| Formula | Case | Functional | Remark | Result |
|---|---|---|---|---|
| α-cristobalite SiO<sub>2</sub>(101) at a hydroxyl coverage of 4.9 nm⁻² (one OH per silanol Si) | reaction O-W(NtBu)2(NMe2)* + H2S → O-W(NtBu)2(SH)* + HNMe2 (co-reactant's ligand exchange; following O-H* + W(NtBu)2(NMe2)2 → O-W(NtBu)2(NMe2)* + HNMe2; the grafted W is bonded to one O of the surface), 1.63 nm² supercell | transition-state theory on HSE06-D3(BJ)//r²SCAN+rVV10 | r2SCAN+rVV10 missed its lab check on barriers; a lower path may exist | log10 of the rate of crossing the barrier in s⁻¹ (from the gas at 1 Torr, per free site, 100 °C) -6.0; log10 of the rate of crossing the barrier in s⁻¹ (from the gas at 1 Torr, per free site, 200 °C) -4.2; log10 of the rate of crossing the barrier in s⁻¹ (from the gas at 1 Torr, per free site, 300 °C) -3.0; log10 of the rate of crossing the barrier in s⁻¹ (from the gas at 1 Torr, per free site, 400 °C) -2.1; log10 of the rate constant of crossing the barrier in s⁻¹ (from the adsorbed state, 100 °C) -2.4; log10 of the rate constant of crossing the barrier in s⁻¹ (from the adsorbed state, 200 °C) 0.7 |
| Si(111)-(2×2) in the adatom/rest-atom reconstruction, adsorbate-free | etch step CF4(g) → CF3 (on 1 Si) + F (on 1 Si), with the surface's Si-Si parted (CF4 breaking its C-F bond), 1.54 nm² surface cell | transition-state theory on RPBE//r²SCAN+rVV10 | not checked against measurements; a spin crossing wasn't calculated | log10 of the rate of crossing the barrier in s⁻¹ (from the gas at 1 Torr, per free site, 25 °C) -25.9; log10 of the rate of crossing the barrier in s⁻¹ (from the gas at 1 Torr, per free site, 250 °C) -13.4; log10 of the rate of crossing the barrier in s⁻¹ (from the gas at 1 Torr, per free site, 600 °C) -6.5 |